Calculated properties

Compound, Space group, Functional, Density of states N(E) averaged over approximately EF ± 0.4 eV [states/eV per atom]
monoclinic Pd4 Y1 Zn8, C2/m, AM05, 0.438